First-principles data

Nb5Ge2Sb (space group No. 140) by r2SCAN => electrons per atom (filled shells, Sb 5s) 1.3, band centre from the Fermi level (filled shells, Sb 5s) -11.10 eV, electrons per atom (filled shells, Sb 5p) 3.3, band centre from the Fermi level (filled shells, Sb 5p) -4.62 eV
TiPdSb (space group No. 62) by r2SCAN => electrons per atom (filled shells, Sb 5p) 3.7, band centre from the Fermi level (filled shells, Sb 5p) -4.21 eV
Pt4SnSb3 (space group No. 25) by r2SCAN => electrons per atom (filled shells, Sb 5s) 1.7, band centre from the Fermi level (filled shells, Sb 5s) -9.88 eV, electrons per atom (filled shells, Sb 5p) 3.2, band centre from the Fermi level (filled shells, Sb 5p) -4.28 eV
Na4Sn4(C2O4)3F6 (space group No. 2) by r2SCAN => electrons per atom (filled shells, Sn 5s) 1.7, band centre from the valence band top (filled shells, Sn 5s) -3.75 eV, electrons per atom (filled shells, Sn 5p) 1.1, band centre from the valence band top (filled shells, Sn 5p) -3.76 eV, electrons per atom (filled shells, C 2p) 1.9, band centre from the valence band top (filled shells, C 2p) -7.45 eV
RaSr2Y6O12 (space group No. 174) by r2SCAN => electrons per atom (filled shells, Y 4d) 1.2, band centre from the valence band top (filled shells, Y 4d) -1.84 eV, electrons per atom (filled shells, O 2p) 5.1, band centre from the valence band top (filled shells, O 2p) -1.24 eV
ZrCoRhAl (space group No. 216) by r2SCAN => electrons per atom (filled shells, Zr 4d) 3.1, band centre from the Fermi level (filled shells, Zr 4d) -2.89 eV, electrons per atom (filled shells, Co 3d) 7.8, band centre from the Fermi level (filled shells, Co 3d) -2.16 eV, electrons per atom (filled shells, Rh 4d) 8.3, band centre from the Fermi level (filled shells, Rh 4d) -3.17 eV
C6H8MnN2O4S (space group No. 63) by r2SCAN+rVV10 => electrons per atom (filled shells, C 2p) 2.8, band centre from the valence band top (filled shells, C 2p) -5.60 eV, electrons per atom (filled shells, O 2p) 4.9, band centre from the valence band top (filled shells, O 2p) -4.99 eV, electrons per atom (filled shells, S 3p) 1.2, band centre from the valence band top (filled shells, S 3p) -8.19 eV
Mg2Ni3Cu (space group No. 166) by r2SCAN => electrons per atom (filled shells, Ni 3d) 9.0, band centre from the Fermi level (filled shells, Ni 3d) -1.70 eV, electrons per atom (filled shells, Cu 3d) 9.8, band centre from the Fermi level (filled shells, Cu 3d) -3.34 eV
La2Pd21Si6 (space group Fm-3m) by r2SCAN => electrons per atom (filled shells, La 5d) 2.0, band centre from the Fermi level (filled shells, La 5d) -3.03 eV, electrons per atom (filled shells, La 4f) 0.2, band centre from the Fermi level (filled shells, La 4f) -2.60 eV, electrons per atom (filled shells, Pd 4d) 9.3, band centre from the Fermi level (filled shells, Pd 4d) -3.11 eV
Ag5Al7 (space group No. 38) by r2SCAN => electrons per atom (filled shells, Ag 4d) 9.7, band centre from the Fermi level (filled shells, Ag 4d) -5.87 eV, electrons per atom (filled shells, Al 3p) 2.3, band centre from the Fermi level (filled shells, Al 3p) -4.30 eV
Am2Hf2O7 (space group No. 227) by r2SCAN => electrons per atom (filled shells, O 2p) 4.9, band centre from the valence band top (filled shells, O 2p) -4.13 eV
beta-germanium(IV) nitride by r2SCAN => electrons per atom (filled shells, Ge 4s) 0.8, band centre from the valence band top (filled shells, Ge 4s) -10.02 eV, electrons per atom (filled shells, Ge 4p) 1.2, band centre from the valence band top (filled shells, Ge 4p) -4.83 eV, electrons per atom (filled shells, N 2p) 4.4, band centre from the valence band top (filled shells, N 2p) -3.51 eV
NiAs-type scandium monotelluride (space group No. 194) by r2SCAN+rVV10 => electrons per atom (filled shells, Sc 3d) 2.0, band centre from the Fermi level (filled shells, Sc 3d) -2.63 eV, electrons per atom (filled shells, Te 5s) 1.7, band centre from the Fermi level (filled shells, Te 5s) -12.78 eV, electrons per atom (filled shells, Te 5p) 4.6, band centre from the Fermi level (filled shells, Te 5p) -4.47 eV
LaCoB3O7 (space group No. 67) by r2SCAN+U => electrons per atom (filled shells, La 5d) 1.0, band centre from the valence band top (filled shells, La 5d) -4.18 eV, electrons per atom (filled shells, La 4f) 0.2, band centre from the valence band top (filled shells, La 4f) -3.03 eV, electrons per atom (filled shells, Co 3d) 7.2, band centre from the valence band top (filled shells, Co 3d) -2.45 eV
Pd6BiSb2 (space group No. 189) by r2SCAN => electrons per atom (filled shells, Pd 4d) 9.4, band centre from the Fermi level (filled shells, Pd 4d) -3.17 eV, electrons per atom (filled shells, Bi 6s) 1.7, band centre from the Fermi level (filled shells, Bi 6s) -11.70 eV, electrons per atom (filled shells, Bi 6p) 3.2, band centre from the Fermi level (filled shells, Bi 6p) -4.31 eV
PaRuIn (space group No. 12) by r2SCAN => electrons per atom (filled shells, Pa 6d) 3.0, band centre from the Fermi level (filled shells, Pa 6d) -2.89 eV, electrons per atom (filled shells, Pa 5f) 1.7, band centre from the Fermi level (filled shells, Pa 5f) -1.89 eV, electrons per atom (filled shells, Ru 4d) 7.1, band centre from the Fermi level (filled shells, Ru 4d) -3.00 eV